First-principles data

monoclinic GeSi2N4 (P2_1/m, #11) by PET-MAD-S 1.6 (machine-learned potential) => V/N 11 Å³ per atom
hexagonal TiMoS2Te2 (P-6m2, #187), +0.5% biaxial strain in the (0001) plane by rev-vdW-DF2 => cell length a 3.324 Å, c 13.55 Å, mass per unit volume 5.929 g/cc, mean NN distance 2.610 Å, smallest first-neighbour distance of tellurium 2.773 Å, distance from Te to its farthest first-shell neighbor 2.773 Å